DFT results

AM05 predicts that orthorhombic Pd4ZnCuAl2 (Cmmm, #65) has a D(E) averaged from about 0.4 eV below to about 0.4 eV above EF of 0.311 states/eV per atom and a mixing enthalpy with respect to I4/mmm Pd2CuAl and I4/mmm Pd2ZnAl of 1.986 meV per atom.
HSE06 gives tetragonal ordered Ge0.5Si0.5 (I4/mmm, #139) a D(E) averaged from about 0.4 eV below to about 0.4 eV above EF of 0.373 states/eV per atom.
BEEF-vdW gives orthorhombic ordered BaPdTe0.75Se0.25 (Imm2, #44) (+2% isotropic strain within the (010) plane) a D(E) averaged from about 0.4 eV below to about 0.4 eV above EF of 0.056 states/eV per atom.
r2SCAN gives orthorhombic CaCrOSe (Pmn21, #31) (fixed CaCrOS cell) a D(E) averaged from about 0.4 eV below to about 0.4 eV above EF of 0.500 states/eV per atom and a largest single-site spin moment (m_max) of 2.827 μB.
PBEsol gives tetragonal ordered Mg0.375Hg0.375Zn0.25O (P4mm, #99) (fixed Mg3Cd3Zn2O8 cell) a D(E) averaged from about 0.4 eV below to about 0.4 eV above EF of 0.083 states/eV per atom.
rev-vdW-DF2 gives tetragonal FeBe3 (P4/mmm, #123) (uniaxial strain ∥ [110]: +0.8%) (remark: not the ground state) a D(E) averaged from about 0.4 eV below to about 0.4 eV above EF of 0.546 states/eV per atom, a largest single-site spin moment (m_max) of 1.022 μB, an E_strained − E_unstrained of 0.488 meV per atom and a uniaxial stress (tension positive) of 1.967 GPa.
LDA predicts that hcp elemental cadmium has a D(E) averaged from about 0.4 eV below to about 0.4 eV above EF of 0.224 states/eV per atom.
MS1 gives hexagonal Ta3N2S (P63/mmc, #194) a D(E) averaged from about 0.4 eV below to about 0.4 eV above EF of 0.500 states/eV per atom.
PBEsol gives trigonal ordered Zr0.5Ti0.5 (P-3m1, #164) (superlattice period 4 + 4) a D(E) averaged from about 0.4 eV below to about 0.4 eV above EF of 1.333 states/eV per atom.
HSE06 predicts that orthorhombic Mn5FeAl3 (Fmm2, #42) (remark: doubtful: a missing or small moment may come from starting with too little spin, or none) has a D(E) averaged from about 0.4 eV below to about 0.4 eV above EF of 0.618 states/eV per atom and a mixing enthalpy with respect to I4/mmm Mn2Al and I4/mmm Fe2Al of 171.9 meV per atom.
r2SCAN predicts that monoclinic La2SbSe (C2/m, #12) has a D(E) averaged from about 0.4 eV below to about 0.4 eV above EF of 0.455 states/eV per atom.
LDA gives orthorhombic ordered Ba0.5Sr0.5InN (Imma, #74) a D(E) averaged from about 0.4 eV below to about 0.4 eV above EF of 0.211 states/eV per atom.
PBEsol predicts that orthorhombic SrCu3O4 (Cmmm, #65) has a D(E) averaged from about 0.4 eV below to about 0.4 eV above EF of 0.335 states/eV per atom, a spin polarization P close to the Fermi level of 4.60 % and a largest single-site spin moment (m_max) of 0.171 μB.
r2SCAN predicts that rhombohedral Cd7Se5Te2 (R-3m, #166) has a D(E) averaged from about 0.4 eV below to about 0.4 eV above EF of 0.172 states/eV per atom.
PBEsol+SOC gives hexagonal FeNiAs (P-62m, #189) (remark: not the ground state) a D(E) averaged from about 0.4 eV below to about 0.4 eV above EF of 0.925 states/eV per atom, a largest single-site spin moment (m_max) of 2.258 μB and a magnitude of the largest atomic orbital magnetic moment of 0.068 μB.
PBEsol predicts that tetragonal ordered CaMnSn0.75Ge0.25 (I4mm, #107) (fixed Sr4Mn4Sn3Ge cell) has a D(E) averaged from about 0.4 eV below to about 0.4 eV above EF of 0.768 states/eV per atom, a spin polarization P close to the Fermi level of -16.27 % and a largest single-site spin moment (m_max) of 3.516 μB.
LDA gives trigonal Ga2Al4N5P (P3m1, #156) a D(E) averaged from about 0.4 eV below to about 0.4 eV above EF of 0.082 states/eV per atom.
r2SCAN+rVV10 predicts that trigonal SnPbSi2Te6 (P312, #149) has a D(E) averaged from about 0.4 eV below to about 0.4 eV above EF of 0.302 states/eV per atom and a highest Gamma-point phonon wavenumber of the calculated cell of 467.9 1/cm.
HSE06 gives orthorhombic Ca2PdIn (Cmmm, #65) a D(E) averaged from about 0.4 eV below to about 0.4 eV above EF of 0.402 states/eV per atom.
HSE06 predicts that tetragonal Hf3ZrTi2N6 (P4/mmm, #123) has a D(E) averaged from about 0.4 eV below to about 0.4 eV above EF of 0.310 states/eV per atom.
HSE06 gives tetragonal ordered Sc2Hf0.5Ti0.5In3 (I4/mmm, #139) (+0.75% isotropic strain within the (001) plane) a D(E) averaged from about 0.4 eV below to about 0.4 eV above EF of 0.411 states/eV per atom, a spin polarization P close to the Fermi level of 42.21 % and a largest single-site spin moment (m_max) of 1.317 μB.
HSEsol gives tetragonal ordered Mg0.25Cd0.75ZnZr (I4mm, #107) a D(E) averaged from about 0.4 eV below to about 0.4 eV above EF of 0.419 states/eV per atom and a mixing enthalpy with respect to P4/nmm MgZrZn and P4/nmm CdZrZn of -15.07 meV per atom.
PBEsol predicts that tetragonal Co2PtNiSi2 (P-4m2, #115) has a D(E) averaged from about 0.4 eV below to about 0.4 eV above EF of 0.657 states/eV per atom.
optPBE-vdW gives monoclinic NbSn2PtTe8 (P2/m, #10) a D(E) averaged from about 0.4 eV below to about 0.4 eV above EF of 0.635 states/eV per atom.